Simulation summary

Calculations on In7ScN8 (C2/m, No. 12) with PET-OMat-S (machine-learned potential) yield a volume of 13 Å3/atom.
Calculations on SnCdO3 (R32, No. 155) with DFT (PBEsol) yield an average electron effective mass of 0.14 m₀.
Calculations on RhCo3Ni4Al8 (P4/mmm) with r2SCAN meta-GGA yield a volume of 12 Å3/atom.
Calculations on GaSbAs2 (R3m, No. 160) (in the GaAlAs2 lattice) with DFT (PBEsol) yield a N(E) within ~0.2 eV of EF of 0.473 states/eV per atom and a ⟨vF⟩ of 8.254 10⁵ m/s.
With AM05, we obtain for NiRu (R-3m, No. 166) a N(E) within ~0.2 eV of EF of 1.404 states/eV per atom and a ⟨vF⟩ of 3.514 10⁵ m/s.
Calculations on Ag3Mn2FeO6 (P-3m1) with PBE+U yield a highest spin magnetic moment among all atomic sites of 4.310 μB.
Calculations on chalcopyrite GaCuSe2 (I-42d, No. 122) with MACE-MPA-0 (machine-learned potential) yield a softest optical mode frequency at q = 0 (negative if unstable) of 64.39 cm⁻¹.
With DFT (PBE), we obtain for Ni3GeSi2 (Pmm2, No. 25) (biaxial ε∥ = +1%, (001) plane) a N(E) within ~0.4 eV of EF of 0.309 states/eV per atom, an E_strain of 2.126 meV atom⁻¹ and an average in-plane stress (tensile positive) of 2.779 GPa.
Calculations on Bi2PtIn2 (C2/c, No. 15) with DFT (PBEsol) yield a N(E) within ~0.2 eV of EF of 0.447 states/eV per atom.
Calculations on AlScYN3 (C2/m, No. 12) with r2SCAN meta-GGA yield an average electron effective mass of 0.33 m₀.
With DFT (PBE), we obtain for Y3Fe4Sn4 (Immm) a highest spin magnetic moment among all atomic sites of 2.380 μB.
Calculations on CoRuMoNb (Pmmm, No. 47) with PET-OMat-S (machine-learned potential) yield an E_form of 0.0 eV per atom.